compound & symmetry & theory & result \\
\hline
Y2RuAuC & P4/mmm & r²SCAN & interband ε2 (3 eV) 9.0; interband ε2 (5 eV) 6.8 \\
PdFrTe & C2/m & r2SCAN+rVV10 & interband ε2 (0.5 eV) 0.50; interband ε2 (0.75 eV) 2.5; interband ε2 (1 eV) 2.8; interband ε2 (1.25 eV) 1.6; interband ε2 (1.5 eV) 1.0; interband ε2 (2 eV) 2.1 \\
GaSc$_{4}$N$_{2}$S & P$\bar{6}$m2 & r²SCAN & interband ε2 (0.5 eV) 16; interband ε2 (0.75 eV) 16; interband ε2 (1 eV) 14; interband ε2 (1.25 eV) 20; interband ε2 (1.5 eV) 10; interband ε2 (2 eV) 9.3 \\
MgScB & P$\bar{3}$m1 & r²SCAN & interband ε2 (0.5 eV) 41; interband ε2 (0.75 eV) 62; interband ε2 (1 eV) 47; interband ε2 (1.25 eV) 37; interband ε2 (1.5 eV) 27; interband ε2 (2 eV) 19 \\
GaWFe$_{2}$ & Fm$\bar{3}$m & r²SCAN & interband ε2 (0.5 eV) 41; interband ε2 (0.75 eV) 26; interband ε2 (1 eV) 28; interband ε2 (1.25 eV) 29; interband ε2 (1.5 eV) 27; interband ε2 (2 eV) 23 \\
Sn$_{4}$Ba & I4/mmm & r²SCAN & interband ε2 (0.5 eV) 41; interband ε2 (0.75 eV) 26; interband ε2 (1 eV) 19; interband ε2 (1.25 eV) 18; interband ε2 (1.5 eV) 17; interband ε2 (2 eV) 20 \\
Sn$_{6}$Ag$_{4}$Ba & P$\bar{6}$m2 & r²SCAN & interband ε2 (0.5 eV) 201; interband ε2 (0.75 eV) 91; interband ε2 (1 eV) 62; interband ε2 (1.25 eV) 39; interband ε2 (1.5 eV) 31; interband ε2 (2 eV) 20 \\
PdRhV$_{2}$ & P4/mmm & r²SCAN & interband ε2 (3 eV) 20; interband ε2 (5 eV) 9.0 \\